Calculated properties

MACE-MPA-0 (machine-learned potential) predicts that tetragonal Ag2Zn (space group #139) (under biaxial strain of +2.4% in the (100) plane) (remark: doubtful: it relaxed to a cell whose proportions differ from the given one's by over 8%) has an average volume per atom of 17.0 Å^3/atom. r2SCAN gives tetragonal Nb2VRh (space group #123) an average volume per atom of 15.7 Å^3/atom. LDA gives SnGe2O6 (space group P-31m) a minimum optical phonon frequency ω_min at the Γ point (imaginary modes negative) of 154.8 1/cm. r2SCAN predicts that cubic Ca4Po3Te (space group #221) (under biaxial strain of +3.6% in the (001) plane) has a minimum optical phonon frequency ω_min at the Γ point (imaginary modes negative) of 41.92 1/cm, an average electronic part of the relative permittivity of 6.401 and a directionally averaged long-wavelength refractive index of 2.530. LDA gives tetragonal RbCd4P2As (space group #123) a ΔHf of -0.15 eV per atom. AM05 predicts that orthorhombic InS (space group Pnnm) (remark: doubtful: it includes the strain energy of another functional's geometry) has a ΔHf of -0.47 eV per atom. Experiment gives InS (Pnnm) a formation enthalpy of -138.1 kJ/mol (298.15 K). HSE06 gives tetragonal SnSiP2 (space group #122) a ΔHf of 0.07 eV per atom. r2SCAN gives rhombohedral CsTlO2 (space group #160) a hole effective mass mh* harmonically averaged over directions of 1.705 m₀. LDA predicts that NaZnCl3 (space group R-3) has a minimum optical phonon frequency ω_min at the Γ point (imaginary modes negative) of 75.20 1/cm. PBEsol gives triclinic TaHfC (space group #2) (remark: doubtful: the cell's symmetry or starting geometry may have kept it from a lower structure) a density of states N(E) averaged over approximately EF ± 0.4 eV of 0.661 states/eV per atom and a maximum zone-centre phonon frequency ω_max of the modelled cell of 654.5 1/cm. MACE-MPA-0 (machine-learned potential) gives tetragonal TiTa2Al2 (space group #127) a Hill-averaged shear modulus GH of 89.26 GPa, an aggregate Young's modulus Y (VRH) of 231.7 GPa, a stiffness matrix element C11 of 294.5 GPa, a stiffness matrix element C12 of 106.4 GPa, a stiffness matrix element C13 of 169.4 GPa and a stiffness matrix element C33 of 239.6 GPa. PBEsol predicts that Y6AlSnC2 (space group Fm-3m) has a VRH Poisson's ratio of 0.186, a polycrystalline longitudinal sound velocity of 5.896 km/s, a vt (polycrystal) of 3.662 km/s and a Debye temperature (elastic) of 425.1 K.